According to PBE, rubidium hydroxide in Cmcm, #63 (-2% biaxial strain in the (001) plane) has a wavenumber of the lowest-lying optical phonon at the Brillouin zone centre (negative if imaginary) of -219.1 cm⁻¹.

According to PET-OMat-S (machine-learned potential), Al2CS in P3m1, #156 has a wavenumber of the lowest-lying optical phonon at the Brillouin zone centre (negative if imaginary) of 150.8 cm⁻¹.

According to PET-MAD-S 1.6 (machine-learned potential), ordered InTe0.75S0.25 in Cmmm, #65 has a wavenumber of the lowest-lying optical phonon at the Brillouin zone centre (negative if imaginary) of -42.18 cm⁻¹.

At the PBEsol level, ordered ZnS0.5Se0.5 in P3m1, #156 shows a wavenumber of the lowest-lying optical phonon at the Brillouin zone centre (negative if imaginary) of 56.36 cm⁻¹ and an average high-frequency dielectric constant of 6.608.

At the PET-OMat-S (machine-learned potential) level, HfTiS2Se2 in C2 shows a wavenumber of the lowest-lying optical phonon at the Brillouin zone centre (negative if imaginary) of 42.60 cm⁻¹.

At the RPBE level, beta-tridymite SiO2 in P63/mmc (+0.8% uniaxial strain along [0001]) shows a wavenumber of the lowest-lying optical phonon at the Brillouin zone centre (negative if imaginary) of -116.6 cm⁻¹.

At the PBE level, Sc2GaN3 in P-3m1, #164 (-0.75% biaxial strain in the (0001) plane) shows a wavenumber of the lowest-lying optical phonon at the Brillouin zone centre (negative if imaginary) of 111.4 cm⁻¹.

According to SevenNet-l3i5 (machine-learned potential), TaNb5Mo6Al4 in C2, #5 has a wavenumber of the lowest-lying optical phonon at the Brillouin zone centre (negative if imaginary) of 73.99 cm⁻¹.

According to PET-MAD-S 1.6 (machine-learned potential), ordered Ge0.5Si0.5O2 in Cmmm, #65 (+1% uniaxial strain along [010]) has a wavenumber of the lowest-lying optical phonon at the Brillouin zone centre (negative if imaginary) of 198.1 cm⁻¹.

According to MACE-MPA-0 (machine-learned potential), ordered In0.5Ga0.5P in P3m1, #156 (-1.6% biaxial strain in the (0001) plane) has a wavenumber of the lowest-lying optical phonon at the Brillouin zone centre (negative if imaginary) of 67.57 cm⁻¹.

At the MACE-MPA-0 (machine-learned potential) level, cesium silver bismuth chloride in Fm-3m, #225 (on the lattice of Cs2AgInCl6) shows a wavenumber of the lowest-lying optical phonon at the Brillouin zone centre (negative if imaginary) of -36.28 cm⁻¹.

At the r2SCAN level, CsBa2PI2 in P-6m2 (+3.38% shear strain between [0001] and [11-20]) shows a wavenumber of the lowest-lying optical phonon at the Brillouin zone centre (negative if imaginary) of 33.54 cm⁻¹.